{"formula": "Pt₃TeS₄Se", "sg": "R3, No. 146", "xc": "rVV10", "bulk modulus [GPa]": 52}
{"formula": "Zn8PdPt", "sg": "P4/m", "xc": "MACE-MPA-0 (machine-learned potential)", "bulk modulus [GPa]": 100}
{"formula": "NbNiGe", "sg": "F4̄3m, No. 216", "xc": "DFT (PBEsol)", "bulk modulus [GPa]": 181}
{"formula": "Pd4NiAu", "sg": "P4/mmm", "xc": "EAM (force field)", "bulk modulus [GPa]": 174}